First-principles data

Compound, System, Method, Remark, Result
"O-covered Ir(111) (0.25 ML, fcc sites, 2×2)", "Mo atom (bonded to O and 4 Cl, and to O of the surface) of intact adsorbed MoOCl4, coverage 0.98 per nm²", r²SCAN ΔSCF on r²SCAN+rVV10 geometries, "not checked against measurements; at best metastable, as a reacted form is lower; less sure for a transition metal in a compound", "core-level Mo 3d5/2 binding-energy shift (relative to Mo bonded to O and 4 Cl in gaseous MoOCl4, after adding the adsorbate-free surface's work function) -4.50 eV; initial-state part of the Mo 3d5/2 shift (relative to Mo bonded to O and 4 Cl in gaseous MoOCl4, after adding the adsorbate-free surface's work function) -1.07 eV; final-state (screening) part of the Mo 3d5/2 shift (relative to Mo bonded to O and 4 Cl in gaseous MoOCl4, after adding the adsorbate-free surface's work function) -3.43 eV"
bare Ag(111), "Mo atom (in ClMoO2; bonded to 2 O and Cl, and to Ag of the surface) of the adsorbed product of the step MoO2Cl2 → MoO2Cl* + Cl*, coverage 0.87 per nm²", PBEsol ΔSCF on r²SCAN+rVV10 geometries, not checked against measurements; the product may have lower forms; less sure for a transition metal in a compound, "core-level Mo 3d5/2 binding-energy shift (relative to Mo bonded to 2 O and 2 Cl in gaseous MoO2Cl2, after adding the adsorbate-free surface's work function) -5.04 eV"
bare (111)-oriented nickel surface, "Mo atom (in Cl4Mo; bonded to 4 Cl, and to 3 Ni of the surface) of the adsorbed product of the step MoCl5 → MoCl4* + Cl*, coverage 1.20 per nm²", PBEsol ΔSCF on r²SCAN+rVV10 geometries, not checked against measurements; the product may have lower forms; about the mean of a spin-split line; less sure for a transition metal in a compound, "core-level Mo 3d5/2 binding-energy shift (relative to Mo bonded to 6 C in gaseous hexacarbonylmolybdenum, after adding the adsorbate-free surface's work function) -1.43 eV"
"distorted, bare (100) slab of cubic TaN", "Mo atom (bonded to 5 Cl, and to N and 2 Ta of the surface) of intact adsorbed MoCl5, coverage 0.65 per nm²", PBEsol ΔSCF on r²SCAN+rVV10 geometries, "not checked against measurements; the thin slab distorts; the surface is metastable, as it has a lower form; may be in another magnetic state; the slab is probably too thin, so it may be 0.4 eV off; less sure for a transition metal in a compound", "core-level Mo 3d5/2 binding-energy shift (relative to Mo bonded to 6 C in gaseous hexacarbonylmolybdenum, after adding the adsorbate-free surface's work function) -2.98 eV"